First-principles data

Formula & System & Functional & Remark & Result \\
\hline
Si-I & complex of a substitutional C dopant and Cr in an interstitial position, charge state 0, Cs symmetry & PBEsol at r2SCAN's lattice & further local modes may be missing & mean distance from C to 3 Si neighbours (for the defect's C, 64-site cell, one k-point) 1.951 Å \\
sinoite (Si$_{2}$N$_{2}$O) & complex of C incorporated on the N sublattice and an O-on-N antisite defect, charge state +1, C1 symmetry & r²SCAN & - & mean distance from C to 3 Si neighbours (for the defect's C) 1.804 Å; mean distance from O to 3 Si neighbours (for the defect's O) 1.782 Å; net spin moment 1 μB \\
β-Si$_{3}$N$_{4}$ & complex of C incorporated on the N sublattice and O incorporated on the N sublattice, charge state 0, Cs symmetry & PBEsol at r2SCAN's lattice & - & mean distance from C to 3 Si neighbours (for the defect's C) 1.745 Å; mean distance from O to 2 Si neighbours (for the defect's O) 1.763 Å \\
low quartz (SiO$_{2}$) & complex of C incorporated on the O sublattice and Li in an interstitial position, charge state 0, C1 symmetry & r²SCAN & further local modes may be missing & mean distance from C to 3 Si neighbours (for the defect's C) 1.841 Å; net spin moment 1 μB \\